structurally amorphous Ru35Nb65, from a melt-quench simulation / PBEsol (remark: not fully relaxed; a learned potential made the glass) / separation of the closest pair of Ru atoms: 2.50 Å / minimum Ru–Nb interatomic distance: 2.43 Å / separation of the closest pair of Nb atoms: 2.55 Å